Simulation summary

According to r2SCAN+D3(BJ)-ATM, Hf2GeTiO8 in Cmm2 (using the Hf2ZrTiO8 cell parameters) has a softest optical mode frequency at q = 0 (negative if unstable) of -77.02 1/cm, a direction-averaged optical dielectric constant of 4.970 and a direction-averaged n(0) of 2.229. At the DFT (PBEsol) level, HfZr2SSe5 in P3m1 (remark: doubtful: the gap is so narrow that the bands may be inverted) shows an electron effective mass m* of 0.43 m_0.